DFT results

| formula | symmetry | system | theory | remark | ω_max(Γ) [cm^-1] |
|---|---|---|---|---|---|
| RbSnInBr4Cl2 | C2 | -1.6% biaxial strain in the (001) plane | r2SCAN meta-GGA | without LO-TO splitting | 237 |